Computed values

Crystal & Functional & Ga Hirshfeld charge (first product) [e] & new H-H bond length (product 2) [angstrom] & MBO of the newly formed H–H bond in the second product \\
\hline
vapor-phase abstraction reaction of Ga(C$_2$H$_5$)$_3$ with hydrogen atoms producing Ga(C$_2$H$_4$)(C$_2$H$_5$)$_2$ and H$_2$ & ωB97X-D3(BJ) & 0.42 & 0.76 & 1.00 \\